DFT results

| Compound | Theory | E$_{act}$ (O$_2$ diss.) [eV] | Reaction energy for dissociative O$_2$ adsorption [eV] | Work function Φ before O$_2$ reaches the surface [eV] |
|---|---|---|---|---|
| O$_2$ on (111)-oriented rhodium strained by -2%, with an oxygen adlayer of 1/2 monolayer | the mean of r2SCAN and BEEF-vdW | 0.71 | -0.96 | 6.48 |